First-principles data

We ran DFT-r2SCAN on an In atom (bonded to 6 O; 3.74 Å from the defect) at an O vacancy (charge +2; the missing O was bonded to 2 In and 2 Zn; nearest metals In at 2.0 Å, Zn at 2.5 Å, In at 2.6 Å, Zn at 3.1 Å and Zn at 3.3 Å) in underdense amorphous InGaZnO4 of density 5.53 g/cm³ (remark: not checked against measurements; a learned potential made the glass; includes a lasting rearrangement of the glass; without the cell's charged background, about 0.2 eV higher per unit of positive charge; with the core hole its sign may differ) and found that its initial-state In 1s core-level binding energy shift relative to the In average in the defect-free film is 0.08 eV and its initial-state In 1s core-level shift (CLS) from the same atom's binding energy in the pristine structure is 0.32 eV.
We ran LAK on r²SCAN geometries on an In atom (bonded to 5 O at 2.05 to 2.22 Å) in a-In–Ga–Zn–O with cation ratio In:Ga:Zn = 4:2:3 (quenched structure 3, no defects) (remark: such values missed their lab check, which had only other elements; a learned potential made the glass) and found that its quadrupole coupling constant C_Q of ¹¹⁵In is 205 MHz.
When the H3O⁺-promoted hydrolysis of the Si–N bond of the Si3N4 model cluster SiF3-N(SiH3)2 in water (3 extra explicit H2O, [etchant] = 1 M, associative pathway) is calculated with DLPNO-CCSD(T)/CBS//B3LYP-D4 plus ωB97M-V/SMD solvation (remark: this method missed its lab check), the free energy of the pre-reaction complex with respect to the isolated reactants at 25 °C is 42.0 kJ mol⁻¹, the Gibbs free energy of the first transition state (Si-O bond formation) relative to the separated reactants at 25 °C is 65.2 kJ mol⁻¹, the ΔG(INT1, adduct) at 25 °C relative to separated reactants is 65.7 kJ mol⁻¹, the Gibbs energy ΔG of the 2nd intermediate (addition complex) relative to the infinitely separated reactants at 25 °C is 71.5 kJ mol⁻¹, the Gibbs free energy of TS3 (H transfer) relative to the separated reactants at 25 °C is 84.6 kJ mol⁻¹ and the ΔG(INT3, adduct) vs. separated reactants at 25 °C is 39.6 kJ mol⁻¹.
We ran RPBE + dilute-defect thermodynamics with r²SCAN vibrations on Al(i) in CuAl (space group C2/m) (lowest-energy non-dumbbell interstitial found, in an open site, β = 125°) (remark: not checked against measurements) and found that its log10 of the equilibrium defect concentration per lattice site at 400 °C in the stoichiometric crystal is -9.5, its log10 of the equilibrium defect site fraction (per lattice site) at 400 °C, 0.2 at.% Al excess is -9.2 and its log10 of the equilibrium defect site fraction (per lattice site) at 400 °C, 0.2 at.% Cu excess is -9.8.
When the loss of H⁺ from the C6H14NO4⁺ cation to give neutral C6H13NO4 in water (ligand, in any protonation state: bicinate) is calculated with ωB97M-V/SMD//B3LYP-D4 with no outer waters and a literature proton hydration energy (remark: this method missed its lab check; the method's mean absolute error on like measurements is 3.0 log units), the negative base-10 logarithm of the acid dissociation constant at 25 °C is -1.1 and the standard-state reaction Gibbs free energy (25 °C) is -6.1 kJ mol⁻¹.
When a Ga atom (neighbours O at 1.94, 1.95, 1.95 and 1.98 Å; H at 1.66 Å; nearest metal In at 2.96 Å; 1.66 Å from the defect) at an O vacancy holding two H (charge 0; as two H on metals; the missing O was bonded to 2 In and 2 Ga; nearest metals Ga at 2.1 Å, In at 2.1 Å, Ga at 2.2 Å, In at 2.5 Å and Ga at 3.3 Å) in non-crystalline In-Ga oxide of metal composition In:Ga = 3:1 is calculated with DFT-r2SCAN (remark: such values missed their lab check; a learned potential made the glass), the ⁷¹Ga quadrupolar coupling constant C_Q is 22.3 MHz and the EFG tensor asymmetry is 0.33.
When a Ga atom (bonded to 4 O; to 5 O without the defect; 2.97 Å from the defect) at an O vacancy (charge +2; the missing O was bonded to 3 Ga; nearest metals Ga at 2.0 Å, Ga at 2.1 Å, Ga at 2.7 Å, Ga at 3.0 Å and Ga at 3.0 Å) in amorphous Ga2O3 is calculated with DFT-r2SCAN (remark: not checked against measurements; a learned potential made the glass; without the cell's charged background, about 0.2 eV higher per unit of positive charge; with the core hole its sign may differ), the initial-state Ga 1s core-level binding energy shift relative to the Ga average in the defect-free film is 0.43 eV and the initial-state Ga 1s core-level shift (CLS) from the same atom's binding energy in the pristine structure is 0.49 eV.
We ran r²SCAN+rVV10//rev-vdW-DF2 on the molybdenum (110) surface with adsorbed HCOO (1.12 nm² surface supercell) (remark: at best metastable in rev-vdW-DF2; a forced packing, past saturation) and found that its adlayer formation energy per adsorbate at 12.5 nm⁻², from H2O(g), CH4(g) and H2(g) is 1.46 eV.
When interstitial H in amorphous Ga-Zn oxide (Ga:Zn = 1:1) is calculated with DFT-r2SCAN (remark: a learned potential made the glass; not checked against measurements), the standard deviation across sites of the minimum activation energy for a single proton jump to another O, in the +1 charge state is 0.28 eV.
We ran harmonic transition-state theory on rev-vdW-DF2 on the elementary step *Rh(acac)2 → *Rh(acac) + *acac on the Rh(111) facet (acac: acetylacetonate) (remark: this method missed its lab check on barriers; DFT didn't follow the whole path) and found that its log10(k1/s⁻¹), forward step, T = 200 °C is 2.2, its log10(k1/s⁻¹), forward step, T = 300 °C is 4.4, its log10(k1/s⁻¹), forward step, T = 400 °C is 5.8 and its log10 of the reverse reaction rate per site in s⁻¹ at unit coverages and 300 °C is 9.2.
When thermal Ru ALD on the Ru(0001) surface with Ru(EtCp)(DMPD) precursor followed by O3 co-reactant (doses: 10 Pa for 2 s then 100 Pa for 10 s, with 5 s purges, dmpd: 2,4-dimethylpentadienyl) is calculated with a mean-field microkinetic model on optB88-vdW//rev-vdW-DF2 (worse than guessing on published processes) (remark: this model missed its lab check; the model has no sink for the precursor's carbon, so any that stays limits growth; self-limited growth, with solid RuO2 favoured), the net Ru deposition per ALD cycle at 300 °C is 1.3 atoms/nm².
We ran r²SCAN-D4//ωB97X-D3(BJ) on gaseous MgCp(NCO) (name: (cyclopentadienyl)(isocyanato)magnesium) (remark: not checked against measurements) and found that its IE_v is 8.81 eV, its adiabatic ionisation energy is 8.63 eV, its AEA is 0.48 eV and its anion vertical electron detachment energy (VEDE) is 1.34 eV.
When the reaction Si-Si + HF → Si-F + H-Si of one molecule with one Si-Si bond in glassy SiO_x at x = 1.75 (Si40O70 structural model) (at one 2.37 Å Si–Si bond selected for a low-lying TS, attacked centre linked to 3 O and 1 Si, leaving centre to 3 O and 1 Si with its back bonds at 107°, 110° and 112° to that bond) is calculated with r²SCAN on r²SCAN+rVV10 geometries (remark: the same calculation in r2SCAN+rVV10 missed its lab check on reaction energies; the glass is a bond-switching model), the energy of the product minus that of the free molecule plus the empty glass is -1.51 eV.
When a single Y atom inserted into an amorphous SiN:H network with 20 at.% H (charge state 0, ground-state site in each structural model, averaged over models) is calculated with DFT-r2SCAN (remark: this method missed its lab check; the glass is a bond-switching model; the guest binds to a flaw of the glass in some cells), the nearest-neighbour distance from Y is 2.27 Å.
We ran detailed balance with unit sticking on optB88-vdW//rev-vdW-DF2 on SiCl2I2 adsorbed on Si-terminated tetragonal MoSi2(112) (remark: the same calculation in rev-vdW-DF2 missed its lab check on binding energies; an adsorbate has partly split) and found that its log10 k_des (s⁻¹) at 200 °C is 5.5, its log10 k_des (s⁻¹) at 300 °C is 7.3 and its log10 k_des (s⁻¹) at 400 °C is 8.5.
We ran PBEsol (partly with r²SCAN force constants) + T-matrix on F(O) in wurtzite beryllium oxide (in the q = +1 charge state) (remark: not checked against measurements; the defect's scattering is probably a little low; a weak resonance can come from the cell's size) and found that its ν_res for phonon scattering is 7.3 THz.
When CsCl-type RuGa is calculated with DFT-PBEsol (remark: not checked against measurements), the G/A (ballistic) across (001) is 1.27 ×10¹⁵ S/m², the G/A (ballistic) across (110) is 1.33 ×10¹⁵ S/m², the G/A (ballistic) across (111) is 1.33 ×10¹⁵ S/m² and the average Sharvin conductance per unit area over all plane orientations is 1.32 ×10¹⁵ S/m².
When surface decomposition of SiHOCH3* to SiOCH3* + H* on the Si termination of TaSi2(10-12) is calculated with harmonic transition-state theory on r²SCAN+rVV10//rev-vdW-DF2 (remark: the same calculation in rev-vdW-DF2 missed its lab check on barriers), the log10 of the reverse reaction rate per site in s⁻¹ at unit coverages and 300 °C is 10.4.
When the gas-phase reaction AlH(NMe2)2 → Al(NMe2)2 + H is calculated with a collision-limit estimate on ωB97M-V//PBE0-D3(BJ) (remark: not checked against measurements), the upper bound on log10(k∞/s⁻¹) at 200 °C is -24.7, the upper bound on log10(k∞/s⁻¹) at 300 °C is -17.5 and the upper bound on log10(k∞/s⁻¹) at 400 °C is -12.4.
We ran ωB97M-V//ωB97X-D3(BJ) on the gas-phase dissociation ZnMe(SiMe3) → ZnMe + SiMe3 (remark: not checked against measurements) and found that its bond dissociation energy D_0 is 2.97 eV.
When wurtzite GaN with Li on 8.33% of the cation sites and Hf on 16.7% of the cation sites (stress-free, one quasi-random Ga36Hf8Li4N48 cell) is calculated with DFT-PBEsol (remark: the same calculation in r2SCAN+rVV10 missed its lab check), the ε∞,⊥ is 6.17 and the electronic contribution-only relative permittivity ε∞,33, 3 ∥ c is 6.40.
We ran r²SCAN+rVV10 on Nb on Ti's site in free-standing monolayer TiS3 (remark: not checked against measurements) and found that its formation energy when neutral (from bcc Nb and hcp Ti) is 0.73 eV.
When the band of the O-H stretch of weakly hydrogen-bonded OH bonded to Si (one mode per cell) at the reacting site before the step O-H* + Si(nPr)Cl3 → O-Si(nPr)Cl2* + HCl on α-cristobalite SiO2(101) surface with 4.9 single silanol groups per nm² (1.6 nm² supercell) is calculated with r²SCAN+rVV10, the mean internuclear distance r of the bonds taking part in the stretch is 0.968 Å, the Cartesian harmonic force constant k coupling the two atoms along their bond is 47.1 eV/Å² and the H···O H-bond distance is 2.30 Å.
We ran transition-state theory on rev-vdW-DF2//r²SCAN+rVV10 on the reaction [C6H5N]H* + Ti(NMe2)4 → [C6H5N]Ti(NMe2)3* + HNMe2 (Ti(NMe2)4 = tetrakis(dimethylamido)titanium) at a full inhibitor layer of aniline (bound by aniline + OH* → C6H6N* + H2O; 2.7 per nm²) on amorphous TiO2 with 4.1 OH per nm² (1.46 nm² cell, gas at 10 Pa) (remark: not checked against measurements; one patch of a glass that a learned potential made; with estimated vibrations) and found that its base-10 logarithm of the unimolecular rate constant from the adsorbed state in s⁻¹ at 250 °C is -2.5.